Simulation summary

According to rVV10, monoclinic Mo3 S3 Te5 W1 (No. 6) has a bulk modulus of 42 GPa. According to MACE-MPA-0 (machine-learned potential), Mn3FeCoPd2Ni (C2/m) has a bulk modulus of 165 GPa. According to PET-OMat-S (machine-learned potential), WRu12 (Im-3) has a bulk modulus of 273 GPa. According to DFT (r2SCAN), orthorhombic K2 Pd1 Te2 (No. 36) has a bulk modulus of 24 GPa. According to DFT (PBEsol), monoclinic Ni1 Si3 Zr3 (No. 12) has a bulk modulus of 162 GPa. At the hybrid DFT (HSE06) level, rhombohedral Au3 Bi1 Ca4 (No. 166) shows a bulk modulus of 39 GPa. According to PET-OMat-S (machine-learned potential), tetragonal Au12 Cr2 Mo1 (No. 87) has a bulk modulus of 101 GPa. According to SevenNet-l3i5 (machine-learned potential), SrCaF2 (R-3m) has a bulk modulus of 35 GPa.